Sc3PdCu2Al3 (P-62m) | r2SCAN meta-GGA | interband ε2 (0.5 eV) 31 | interband ε2 (0.75 eV) 43 | interband ε2 (1 eV) 30 | interband ε2 (1.25 eV) 25 | interband ε2 (1.5 eV) 29 | interband ε2 (2 eV) 19
AgCuNi$_2$Sc$_4$ (R$\bar{3}$m) | r2SCAN meta-GGA | interband ε2 (3 eV) 8.6 | interband ε2 (5 eV) 7.8
SrAu6Al3 (P1) | r2SCAN meta-GGA | interband ε2 (0.5 eV) 124 | interband ε2 (0.75 eV) 72 | interband ε2 (1 eV) 54 | interband ε2 (1.25 eV) 37 | interband ε2 (1.5 eV) 27 | interband ε2 (2 eV) 18
PdIrYGe$_2$ (I$\bar{4}$m2) | r2SCAN meta-GGA | interband ε2 (0.5 eV) 76 | interband ε2 (0.75 eV) 45 | interband ε2 (1 eV) 27 | interband ε2 (1.25 eV) 28 | interband ε2 (1.5 eV) 20 | interband ε2 (2 eV) 14
ScHf (Pmmn) | r2SCAN meta-GGA | interband ε2 (3 eV) 16 | interband ε2 (5 eV) 5.8
GdZrSb (I4/mmm) | r2SCAN+rVV10 | interband ε2 (3 eV) 11 | interband ε2 (5 eV) 8.8
MgZrRh2 (Fm-3m) | r2SCAN meta-GGA | interband ε2 (0.5 eV) 76 | interband ε2 (0.75 eV) 66 | interband ε2 (1 eV) 60 | interband ε2 (1.25 eV) 37 | interband ε2 (1.5 eV) 20 | interband ε2 (2 eV) 7.8
Au$_2$PtSr$_3$ (Cmmm) | r2SCAN meta-GGA | interband ε2 (3 eV) 7.4 | interband ε2 (5 eV) 4.4
Sn$_3$Au$_4$AgBa$_2$ (P$\bar{4}$m2) | r2SCAN meta-GGA | interband ε2 (3 eV) 7.8 | interband ε2 (5 eV) 5.9
Y2OsB6 (Pbam) | r2SCAN meta-GGA | interband ε2 (0.5 eV) 14 | interband ε2 (0.75 eV) 9.4 | interband ε2 (1 eV) 11 | interband ε2 (1.25 eV) 10 | interband ε2 (1.5 eV) 12 | interband ε2 (2 eV) 14
Au$_6$Ca$_5$ (Immm) | r2SCAN meta-GGA | interband ε2 (3 eV) 8.0 | interband ε2 (5 eV) 3.9
Ti3TaNi12 (P4/mmm) | r2SCAN meta-GGA | interband ε2 (0.5 eV) 3.0 | interband ε2 (0.75 eV) 8.4 | interband ε2 (1 eV) 15 | interband ε2 (1.25 eV) 37 | interband ε2 (1.5 eV) 44 | interband ε2 (2 eV) 54